{"formula": "Ti2CN", "sg": "I4_1/amd", "case": "chlorine at an interstitial site, Cl takes a site of C and pushes that atom out, under 1 bar of Cl2, if no compound forms", "xc": "r2SCAN+rVV10 on rescaled r2SCAN geometries", "remark": "not checked against measurements; the lowest interstitial has a host atom off its site, which may take a high barrier to reach; in the undisturbed crystal it would dissolve less, bind to vacancies much more strongly and perhaps move faster; the small cell strains the interstitial, raising its energy", "log10 of the equilibrium concentration of dissolved Cl in atoms per host atom at 100 °C": -93.4, "log10 of the equilibrium concentration of dissolved Cl in atoms per host atom at 400 °C": -53.8, "log10 of the equilibrium concentration of dissolved Cl in atoms per host atom at 800 °C": -35.3}